Simulation summary

PBE gives A15 GaNb3 in No. 223 an enthalpy of formation of -0.19 eV per atom. LDA predicts that NbV3Si4 in Pmmm has a DOS within ~0.2 eV of E_F of 0.697 states/eV per atom. PET-MAD-S 1.6 (machine-learned potential) gives In5CuSe8 in No. 111 an atomic volume of 28.1 Å³ per atom. PET-OMat-S (machine-learned potential) gives spinel Ni2GeO4 (-1.6% biaxial strain in the (001) plane) an atomic volume of 10.1 Å³ per atom.